DFT results

amorphous SiO2 with 4.1 OH per nm², reaction O-H* + HfCp(OMe)3 → O-Hf(OMe)3* + CpH (HfCp(OMe)3 = (cyclopentadienyl)trimethoxohafnium), 1.45 nm² cell by HSE06-D3(BJ)//r2SCAN+rVV10 (remark: r2SCAN+rVV10 missed its lab check on barriers; one patch of a glass that a learned potential made; the adsorbed and transition states count from slightly different forms of the surface; the reference surface relaxed to a lower form; the slab has a lower form) → activation energy E_a referenced to the adsorbed state 1.33 eV
Si(111) covered by 1 ML F (one per top Si atom), etch step (*Si)SiF3 + F2(g) → *SiF + SiF4(g) (F2 breaking the last Si-Si back bond; once the site has reacted with 2 F2), 1.15 nm² surface cell by RPBE//r2SCAN+rVV10 (remark: r2SCAN+rVV10 missed its lab check on barriers; a higher saddle may lie on the way; a lower path may exist; an adsorbed atom starts beneath the surface; other bonds change too; the etchant has already bound at the start; the saddle may be that of another motion) → activation barrier from an intermediate 1.27 eV, E_TS relative to the separated reactants 0.54 eV